{"formula": "Ag3Sn", "sg": "Amm2, orthorhombic", "xc": "r2SCAN", "bulk modulus [GPa]": 86}
{"formula": "V4Os", "sg": "P42/mmc, tetragonal", "xc": "r2SCAN", "bulk modulus [GPa]": 245}
{"formula": "Ga2AlP3", "sg": "Cmc21", "xc": "r2SCAN", "bulk modulus [GPa]": 88}
{"formula": "Ba3AgCrN3", "sg": "P63/m, hexagonal", "xc": "r2SCAN", "bulk modulus [GPa]": 38}
{"formula": "HfZrO4", "sg": "P21/c, monoclinic", "xc": "r2SCAN", "bulk modulus [GPa]": 220}
{"formula": "Fe10Pt17Al3", "sg": "P-1, triclinic", "xc": "r2SCAN", "bulk modulus [GPa]": 214}
{"formula": "RbKHfO2(O2)", "sg": "Pca21, orthorhombic", "xc": "r2SCAN", "bulk modulus [GPa]": 46}
{"formula": "Li3Al2O4", "sg": "P-3m1, trigonal", "xc": "r2SCAN", "bulk modulus [GPa]": 107}